tetragonal Cu2AuSbS4 (I-42m) was studied in r2SCAN meta-GGA, where its calculated Eg (with SOC) equals 0.00 eV. Within HSE06 hybrid DFT, orthorhombic Ba3CaLa2Cu6O14 (Cmm2) is found to have a calculated energy band gap of 0.00 eV.